DFT results

PBEsol gives a (010) film of AuSe (about 8 Å thick, with Ag for the outermost Au) an ionization energy of 4.54 eV.

PBEsol predicts that a neutral Ge-on-Si antisite (site 2 of 4) in SiGe [P3m1] (32-atom cell) has a mean outward displacement of first-shell atoms from the defect site of 0.034 Å and a largest displacement magnitude among host-lattice atoms of 0.042 Å.

PW91 predicts that Ga substituting for Mg in SrMg2FeH8 [P-3m1] (1 in 6) (remark: doubtful) has a net magnetic moment of the simulation cell (spin only) of 0.428 Bohr magnetons and a largest local magnetic moment (spin contribution) of 0.087 Bohr magnetons.

PBEsol predicts that the (001) surface of CoCu2 [I4/mmm] (11.0 Å film) has a magnetization M of 0.53 μB per atom.

PBE+D3(BJ) predicts that a 2D sheet of rhombohedral Sb₂Se₂Te [No. 160] (3 layers) has an average nearest-neighbour interatomic distance of 2.909 Å, a geometric thickness (center to center of the outermost atoms) of 26.22 Å and an avg. interlayer spacing of 9.633 Å.

revPBE predicts that a (010)-oriented orthorhombic VWNb₂O₈ surface [No. 35] (10.2 Å film) (remark: not the ground state) has a density of states within about 0.2 eV of the Fermi energy of 0.391 states/eV per atom, a near-EF spin polarization of -20.66 % and a largest local magnetic moment (spin contribution) of 1.950 Bohr magnetons.

PBEsol predicts that a neutral Se-on-Bi antisite (next to 1 S and 5 Se) in Ag4Bi4Se7S [R3m] (32-atom cell, from the pure elements) (remark: doubtful) has a formation enthalpy of 1.49 eV.

PBE gives triclinic MoW₂N₃ [No. 1] an average volume per atom of 10.3 Å^3/atom.